Computed values

Compound & Space group & Case & Method & N(E) within ~0.2 eV of E$_F$ [states/eV per atom] \\
\hline
Sc$_3$PdGe$_3$(100) surface & C2/m & 9.5 Å thick film & r2SCAN & 0.613 \\
Mg4ScSe5 & I4/mmm & (100) surface, 7.7 Å film & MGGAC & 0.417 \\